According to r2SCAN, Fe2GaSi (Pm-3m) has a plasma energy of 4.79 eV, an rms band velocity at the Fermi level of 3.71 ×10⁵ m/s, a ρ·λ of 9.40 ×10⁻¹⁶ Ω m² and a transport spin polarisation of 5 %.

At the r2SCAN level, tetragonal CaCo$_2$GeAs (#107) shows a mean atoms-in-molecules (AIM) charge on Ca of 1.40 e, a mean atoms-in-molecules (AIM) charge on Co of -0.11 e, a mean atoms-in-molecules (AIM) charge on Ge of -0.41 e and a mean atoms-in-molecules (AIM) charge on As of -0.78 e.

According to r2SCAN+rVV10, hexagonal La$_5$Bi$_3$ (#193) has a La 5d contribution to N(E$_F$) in states per eV per La atom of 0.97, a La 4f contribution to N(E$_F$) in states per eV per La atom of 0.082, a Bi 6s contribution to N(E$_F$) in states per eV per Bi atom of 0.005 and a Bi 6p contribution to N(E$_F$) in states per eV per Bi atom of 0.069.

According to r2SCAN, monoclinic Li$_4$Ca$_3$Sn$_2$N$_6$ (#12) has a hole effective mass at 11° from [101] of 0.41 m_e, a hole effective mass at 15° from [10$\bar{1}$] of 2.9 m_e and an effective hole mass parallel to b of 7.2 m_e.

According to r2SCAN, orthorhombic Cr$_2$MnFe (#47) has a magnetisation μ$_{0M}$ of 0.71 T and a spin polarisation at the Fermi level of 87 %.

According to r2SCAN, trigonal CrRh$_2$O$_6$ (#162) has a plasma energy of 1.53 eV, an rms band velocity at the Fermi level of 1.62 ×10⁵ m/s, a ρ·λ of 37.2 ×10⁻¹⁶ Ω m², a minimum plasma frequency of 1.50 eV, a largest principal plasma frequency of 1.60 eV and a resistivity scaling figure of merit ρλ for the best axis of 35.5 ×10⁻¹⁶ Ω m².

According to r2SCAN, orthorhombic FeRuPt$_{14}$ (#38) has a DOS at E$_F$ of 1.31 per eV per atom.

At the r2SCAN level, orthorhombic Cu$_2$O(PO$_4$) (#58) shows a closest P–O contact distance of 1.52 Å and a closest Cu–O contact distance of 1.83 Å.

At the r2SCAN level, Ti5Si3B (P63/mcm) shows a 3d orbital population per Ti atom (occupied states) of 3.0, a DOS-weighted average of E − E$_F$ over occupied Ti 3d states of -1.73 eV, a 3p orbital population per Si atom (occupied states) of 3.1, a DOS-weighted average of E − E$_F$ over occupied Si 3p states of -2.89 eV, a 2p orbital population per B atom (occupied states) of 2.5 and a DOS-weighted average of E − E$_F$ over occupied B 2p states of -2.65 eV.

At the r2SCAN shifted to the HSE06 gap level, tetragonal Rb$_2$MgZnF$_6$ (#123) shows a long-wavelength index of refraction of 1.48, an electronic dielectric constant of 2.18, a refractive index at 589 nm of 1.48, a long-wavelength refractive-index anisotropy of 0.004, a birefringence at 589 nm of 0.004 and an Abbe number (ν$_d$) of 110.

According to r2SCAN, Y2SiAs (Cmcm) has a modulus of elasticity in shear of 56.0 GPa, a tensile modulus of 137 GPa, a Poisson's ratio ν of 0.23, a density of 4.98 g/cm3, a modulus of hydrostatic compression of 83.2 GPa and a universal anisotropy factor A$_U$ of 0.60.

According to r2SCAN, hexagonal Hf$_4$GeSiC$_2$ (#187) has an electric field gradient V$_{zz}$ at C of 0.20 ×10²¹ V/m² and a η$_Q$(C) of 0.00.

According to r2SCAN, orthorhombic CaAu$_{10}$Bi (#47) has an ε$_1$ at 633 nm of -11 and an imaginary dielectric function ε$_2$(633 nm) of 14.

At the r2SCAN level, DyRu2P2 (#139) shows a ⟨ε$_2$^inter⟩ (800–2500 nm) of 22.

According to r2SCAN, cubic Ho$_4$RhCd (#216) has a σ$_{abs}$/V for a small spherical nanoparticle in water at λ = 400–700 nm of 15 μm²/μm³ and a σ$_{abs}$/V for a small spherical nanoparticle in water at λ = 700–1350 nm of 5.8 μm²/μm³.

According to r2SCAN, η-Ti$_3$NiAl$_2$N has an unscreened Drude plasma frequency ħω_p of 1.61 eV, a lowest plasmon frequency of 17.87 eV, a quasi-static Q$_{LSPR}$ (−ε$_1$/ε$_2$) at 633 nm of 0.05, an α$_s$ (opaque sample) of 45 %, a luminous transmittance of a 10 nm thick film of 30 % and a ⟨ε$_2$^inter⟩ (800–2500 nm) of 42.